DFT results

MoF$_6$/β-Si$_3$N$_4$(0001) with 6.0 F nm⁻² and 6.0 NH nm⁻², coverage 0.67 per nm², intact | r2SCAN+rVV10 (remark: the gap nearly closes, so it's sensitive to the cell and method) | surface preparation energy (distortion to the adsorption geometry) 0.01 eV | adsorbate contribution to the deformation energy 0.02 eV | adsorbate-surface interaction energy E$_{int}$ at the adsorbed geometry -0.43 eV | adsorption energy contribution from nonlocal vdW correlation -0.25 eV
bare RuAl (110) substrate, surface Ru atom (bonded to 6 Al and 4 Ru, and to C and Al of the adsorbate; 0.2 Å above the adsorbate-free surface's top heavy atom) beside intact adsorbed AlMe2Cl, coverage 1.00 per nm² | PBEsol ΔSCF on r2SCAN+rVV10 geometries (remark: its lab check passed, but had no case like this; at best metastable, as a reacted form is lower) | Ru 3d5/2 CLS relative to the substrate component 0.23 eV